Simulation summary

wurtzite GaN [P63mc], Mn on Ga's site next to a vacancy of Ga, charge -3, spin 2, about Cs symmetry, nucleus: Mn with 4 N at 1.83 to 2.07 Å, part of the defect and with the most spin by r²SCAN on HSE06 geometries (remark: not checked against measurements; may be spin-contaminated) => manganese-55 quadrupolar coupling constant -33.5 MHz